DFT results

Crystal  Space group  Theory  Wavenumber of the lowest-lying optical phonon at the Brillouin zone centre (negative if imaginary) [cm^-1]
Ti₃N (titanium nitride)  R-3c  PBEsol  154.7
Sc-Ir-Ga compound Sc₂Ir₃Ga  P-3m1  PBEsol  65.37
SnWMoS₆ (tin tungsten molybdenum sulfide)  Cm  MACE-MPA-0+D3(BJ) (machine-learned potential)  44.35
BaAgI₃ (barium silver iodide)  C2/m  PBEsol  23.67
Sr-Au-Cu compound SrAu₂Cu  R-3m  SevenNet-l3i5 (machine-learned potential)  54.89
Pd-Ni-In compound Pd₆NiIn₅  Immm  PBEsol  51.02
TiWN (titanium tungsten nitride)  I4₁md  PBEsol  122.7
Sc-Pt-In compound Sc₃Pt₂In  P4/mmm  PBEsol  51.99
Zr-Ti-Cu compound ZrTiCu  P4/nmm  MACE-MPA-0 (machine-learned potential)  81.41
Mo-Co compound MoCo₂  Cmcm  SevenNet-l3i5 (machine-learned potential)  77.10
Co2Pd3Ni4  C2/m  PBEsol  134.5
Ga6Se5S  Cm  SevenNet-l3i5+D3(BJ) (machine-learned potential)  47.57